SiAsSe in Pnna, holes by r2SCAN + spin-orbit coupling -> S (300 K, doping 1e+18 cm⁻³) 654 μV K⁻¹, S (300 K, doping 1e+19 cm⁻³) 456 μV K⁻¹, S (300 K, doping 1e+20 cm⁻³) 262 μV K⁻¹, S (300 K, doping 1e+21 cm⁻³) 92 μV K⁻¹